| Crystal | Symmetry | Theory | Result |
|---|---|---|---|
| Hf2AlN | R-3m | r2SCAN | principal component of the electric field gradient at the hafnium site 7.13 ×10²¹ V/m²; EFG asymmetry parameter η at the Hf site 0.00; Hf quadrupolar coupling magnitude 581 MHz; position of the highest-frequency peak in the hafnium NQR spectrum 125 MHz; principal component of the electric field gradient at the aluminum site -5.05 ×10²¹ V/m²; EFG asymmetry parameter η at the Al site 0.00 |
| Cu4HgF12 | Immm | HSE06 | computed band gap 0.0 eV |
| AgBi2TeS3 | R-3m, No. 166 | r²SCAN+rVV10 | unscreened intraband plasma energy 1.56 eV; ħω of the lowest plasmon 15.94 eV; solar absorptance α_s (opaque) 64 %; visible light transmittance of a 10 nm film 39 %; spectral extent of optical hyperbolicity 0.00 eV; mean ε2 over 800–2500 nm (interband only, no Drude term) 7.6 |
| CmCuZnAs2 | P3m1 | r2SCAN | energy of formation including the spin-orbit interaction -0.741 eV atom⁻¹; N(E_F) with SOC 0.04 per eV per atom |
| ordered Hf1.5Zr0.5Co | Pmc21, No. 26 | r2SCAN | average QTAIM charge of Hf 1.09 e; average QTAIM charge of Zr 1.21 e; average QTAIM charge of Co -2.24 e |
| Ba2CaAlGe2 | Ibam | r2SCAN | ⟨μ_spin(Ba)⟩ including induced moments 0.42 Bohr magnetons |
| Rh2IrZn5 | I4/mmm, No. 139 | r2SCAN | principal component of the electric field gradient at the rhodium site 6.38 ×10²¹ V/m²; EFG asymmetry parameter η at the Rh site 0.15 |
| Ag6CuF8 | C2/m | r²SCAN+U | mean Bader basin volume V_Bader of Ag 17.9 Å³; mean Bader basin volume V_Bader of Cu 8.8 Å³; mean Bader basin volume V_Bader of F 12.1 Å³ |